Computed values

Calculations on L12 Pt3Sn ((001) in-plane biaxial strain of -2%) with r2SCAN meta-GGA yield a wavenumber of the lowest-lying optical phonon at the Brillouin zone centre (negative if imaginary) of 82.73 cm^-1.
Calculations on CaPt2BP [I4mm] with PET-OMat-S (machine-learned potential) yield a wavenumber of the lowest-lying optical phonon at the Brillouin zone centre (negative if imaginary) of 38.60 cm^-1.